Simulation summary

amorphous Al2O3 with 7.2×10¹⁴ OH/cm², reaction Ru(tmm)(CO)3 → Ru(tmm)(CO)2* + CO (Ru(tmm)(CO)3 = tricarbonyl(trimethylenemethane)ruthenium) at a full inhibitor layer of aniline (bound by aniline + OH* → C6H6N* + H2O; 4.5 per nm²), 1.11 nm² cell; HSE06-D3(BJ)//r2SCAN+rVV10 (remark: not checked against measurements; a surface atom is drawn up, over an unknown barrier; from a constrained structure, not a true saddle; one patch of a glass that a learned potential made; the slab has a lower form); ETS relative to the separated reactants: 6.29 eV; ETS − EIS, with the adsorbed state as initial state (IS): 6.79 eV; inhibitor-induced shift in transition-state energy (inhibited minus uninhibited surface, each at its best site): 5.53 eV
clean Al-adatom AlN(000-1)-(2×2) surface, reaction H2(g) → H* + H* (dissociative adsorption; H goes to the Al adatom and H to the N rest atom) at an adatom and the nearest rest atom (bare Al and bare N), 1.00 nm² cell; RPBE//r2SCAN+rVV10 (remark: r2SCAN+rVV10 missed its lab check on barriers); surface reaction barrier from the adsorbed reactant, E_act: 0.40 eV; ETS relative to separated reactants: 0.36 eV; activation energy of the reverse reaction: 2.70 eV
aluminum (#225), unsupported nanowire of diameter 0.76 nm with its axis along [110], made, 8 atoms per repeat; DFT (r2SCAN) (remark: another spin state competes); N(EF): 0.649 states/(eV atom)
amorphous gallium zinc oxide with an atomic Ga:Zn ratio of 5:1, Ga atom (bonded to 4 O at 1.84 to 1.87 Å) (the lower in coupling of 2 such), defect-free, quenched sample 2; LAK on r2SCAN geometries (remark: such values missed their lab check; a learned potential made the glass; the sign means little, as η is near 1); gallium-71 quadrupolar coupling C_Q: 11.2 MHz
hydroxylated m-ZrO2(-111) with 4.5 bridging OH/nm², reaction butanal → butanal* (bound by its C and its O), 1.33 nm² cell; ωB97M-V//r2SCAN+rVV10 (remark: r2SCAN+rVV10 missed its lab check on barriers; includes a rearrangement of the surface); ETS − EIS, with the adsorbed state as initial state (IS): 0.17 eV
a-SiO2 (4.1 Si-CH3/nm²), surface O atom (bonded to 2 Si, and to Hf of the adsorbate; 1.5 Å below the adsorbate-free surface's top heavy atom; one of 2 alike) beside intact adsorbed HfI4, coverage 0.69 per nm²; r2SCAN ΔSCF on r2SCAN+rVV10 geometries (remark: its lab check passed, but had no case like this; one small patch, and a learned potential made the glass; at best metastable, as a reacted form is lower); O 1s binding energy (referenced to the vacuum level of the adsorbate-free surface, calibrated to one measured line): 537.79 eV; EB(O 1s) − EB(substrate O 1s): 0.45 eV; O 1s XPS shift due to initial-state effects, measured from the substrate's own peak: 0.80 eV; O 1s final-state shift vs. the substrate line: -0.35 eV
splitting of surface-bound HCl into adsorbed chlorine and hydrogen atoms on Si-terminated NbSi2(10-12); r2SCAN+rVV10//rev-vdW-DF2 (remark: not checked against measurements); ΔrE for separately adsorbed species: -1.86 eV
diamond cubic silicon, substitutional Sr impurity (SrSi); DD-RSH-CAM; highest thermodynamically stable charge state: 1 e
Pca2₁ Hf0.5Zr0.5O2 with 6.25% La on cation sites, compensated by vacancies on 1.56% of O sites, (001) film at +1% biaxial strain, one quasi-random Hf15Zr15La2O63 cell, uniform polarization reversal with the polar and spacer layers swapping roles; r2SCAN+rVV10 (remark: this method missed its lab check; real films switch at far lower fields); intrinsic switching field from the maximum slope of the energy path, forward: 11.6 MV/cm; intrinsic coercive field from max. dE/dP along the path, backward switching: 10.4 MV/cm
Re(0001) with 1.0 O per nm² on its terrace, etch step *ReO + *O → ReO2(g) (the Re is an adatom, and takes O from the terrace), 1.05 nm² cell; r2SCAN+rVV10 (remark: not checked against measurements; the open-shell product is less sure); ΔE_rxn (to separated products): 5.83 eV; desorption energy (E_des) of the gas-phase product: 5.47 eV; product desorption energy, starting from its lowest-energy adsorption mode found: 5.98 eV
antiperovskite Ca3AuN, r2SCAN structure; HSE06 + Boltzmann transport with a constant mean free path (remark: not checked against measurements); orbital MR (B ⊥ I, Bλ = 100 T nm, three-axis average): 1.0 %; orbital MR (B ⊥ I, Bλ = 1000 T nm, three-axis average): 35 %; orbital contribution to the longitudinal magnetoresistance at Bλ = 100 T nm, averaged over x, y and z: 0.39 %; orbital contribution to the longitudinal magnetoresistance at Bλ = 1000 T nm, averaged over x, y and z: 7.4 %
amorphous indium zinc oxide with an atomic In:Zn ratio of 1:5, H atom (of a hydroxyl; nearest O at 0.966 and 2.38 Å; its O has Zn at 1.99 Å (which has 4 O), Zn at 2.04 Å (4 O), Zn at 2.10 Å (5 O)) at interstitial H (charge +1; as a hydroxyl; nearest metals Zn at 2.3 Å, Zn at 2.4 Å, Zn at 2.4 Å, Zn at 2.5 Å and Zn at 2.9 Å); HSE06 on r2SCAN geometries (remark: such values missed their lab check, which had only other elements; a learned potential made the glass; includes a lasting rearrangement of the glass); C_Q(²H): 0.304 MHz; quadrupolar asymmetry parameter ηQ: 0.01